Computed values

CaAsP2 (P-1) by DFT-PBEsol → G<sub>H</sub> 27.96 GPa, isotropic Young's modulus in the Voigt–Reuss–Hill (VRH) scheme 71.46 GPa, Poisson's ratio ν<sub>H</sub> in the Hill approximation 0.278, polycrystalline P-wave velocity 5.014 km s⁻¹, transverse sound velocity v<sub>t</sub> of the polycrystalline aggregate 2.781 km s⁻¹, θ<sub>D</sub> from the mean sound velocity 338.0 K